{"compound": "LaCu2", "space_group": "P6/mmm", "method": "DFT (PBE)", "remark": "doubtful: it includes the strain energy of another functional's geometry", "ΔE_f [eV atom⁻¹]": -0.21}